Calculated properties

Within r²SCAN+D4, TaTeSe (C2/m, no. 12) is found to have a shear modulus μ of 25 GPa and a modulus of elasticity in tension of 62 GPa.